Computed values

According to PBEsol, ScRhCuMg (F4̄3m) has a formation energy of -0.5 eV/atom. At the HSE06 level, TiTaInC (P6₃mc) shows a formation energy of -0.7 eV/atom. According to revTPSS, MgHfN₂ (R3̄m) has a formation energy of -1.5 eV/atom. At the SCAN level, anatase-type SnO₂ shows a formation energy of -1.8 eV/atom. When SnO2 (rutile, P42/mnm) is measured, the formation enthalpy is -138.8 kcal/mol. According to r2SCAN+rVV10, CsRbLi₂BrCl₃ (Cm) (remark: doubtful: it includes the strain energy of another functional's geometry) has a formation energy of -2.2 eV/atom. According to r2SCAN-L, Ti₅V₃ (P4/mmm) has a formation energy of 0.1 eV/atom. At the rVV10 level, Zr₂SSeTe₂ (P3m1) shows a formation energy of -1.2 eV/atom. According to PBEsol, ordered Mg₀.₅Cd₀.₅Se (P4̄m2) has a formation energy of -0.9 eV/atom.